Computed values

excess hydrogen atom in a-W2C, mean over cells, without zero-point energy
functional: DFT-r2SCAN
remark: not checked against measurements; for H in metallic glasses such barriers are mostly above the measured ones; a learned potential made the glass
E_a for permeation from H2(g) per atom: 0.83 eV
diffusion barrier: 0.89 eV

an extra C atom in amorphous Ru72B28, in one cell, at the highest saddle of the easiest endless path, with nearby atoms Ru 1.92, Ru 1.96, Ru 2.01, Ru 2.03, Ru 2.05 Å away, without zero-point energy
functional: DFT-r2SCAN
remark: not checked against measurements; for H in metallic glasses such barriers are mostly above the measured ones; a learned potential made the glass
permeation activation energy E_perm per atom, with bulk diamond as carbon reference: 2.09 eV

excess fluorine atom in a-W36Si14N50, in one cell, at the highest saddle of the easiest endless path, with nearby atoms Si 1.92, W 2.13, N 2.16 Å away, without zero-point energy
functional: PBEsol on rescaled r2SCAN geometries
remark: not checked against measurements; a cell of the glass isn't fully settled; the settled glass's own saddles weren't calculated, which makes the barrier unsure; for H in metallic glasses such barriers are mostly above the measured ones; a learned potential made the glass
E_a for permeation from F2(g) per atom: -0.96 eV
diffusion barrier: 2.71 eV